At the r2SCAN level, chalcopyrite ZnSiAs2 in I-42d (at 300 K) shows a cubic forces at classical thermal displacements percent of harmonic of 16, a four phonon percent of heat carrying phonons scattering of 9 and a tunnelling percent of conductivity of 1.

At the r²SCAN+rVV10 and r²SCAN level, MgAl2Se4 in I-4, no. 82 shows an elastic constant (C11) of 58.1 GPa, an elastic constant (C12) of 26.0 GPa, an elastic constant (C13) of 35.1 GPa, an elastic constant (C33) of 56.8 GPa, an elastic constant (C44) of 33.4 GPa and an elastic constant (C66) of 27.1 GPa.

At the HSE06+SOC level, Ag2GeP2 in I-42d, no. 122 shows a undoped conductivity over relaxation time (300 K) of 0.028 ×10¹⁸ per Ω m s, a undoped conductivity over relaxation time (600 K) of 0.39 ×10¹⁸ per Ω m s and a undoped conductivity over relaxation time (900 K) of 1.2 ×10¹⁸ per Ω m s.

According to r2SCAN, MAB phase Mn2AlB2 in Cmmm has a rms displacement at 298 K (Mn, a) of 0.057 Å, a rms displacement at 298 K (Mn, b) of 0.060 Å, a rms displacement at 298 K (Mn, c) of 0.055 Å, a rms displacement at 298 K (Al, a) of 0.069 Å, a rms displacement at 298 K (Al, b) of 0.057 Å and a rms displacement at 298 K (Al, c) of 0.072 Å.